Simulation summary

- an O vacancy with added 2 H near the interface of amorphous HfO2 on amorphous InGa3Zn2O8, 0.7 Å into the amorphous InGa3Zn2O8 from interface 1: DFT (r2SCAN) (remark: one site in one model; one charge is only metastable; the glass itself may hold the carrier; the passivant doesn't stay bonded at the defect; includes a wider rearrangement of the stack; the same calculation in HSE06 missed its lab check) thermodynamic charge-state transition energy (+4/+2) measured from the valence band top of amorphous InGa3Zn2O8 1.75 eV
- substitutional W on an Ga site near the amorphous Al2O3/amorphous InGa3Zn2O8 interface, distance to interface 1 = 0.6 Å, in a-InGa3Zn2O8, O coordination number 4: TASK (remark: one site in one model; one charge is only metastable; the glass itself may hold the carrier; includes a wider rearrangement of the stack; a lower state of another sort isn't counted; not converged with the cell's size) thermodynamic charge-state transition energy (+3/+2) measured from the valence band top of amorphous InGa3Zn2O8 2.73 eV